- tin tungsten molybdenum sulfide (Sn2WMoS8) (Pmm2), biaxially strained by -4.5% in the (100) plane: rev-vdW-DF2 electronic density of states near the Fermi level (within about 0.4 eV) 0.346 states/eV per atom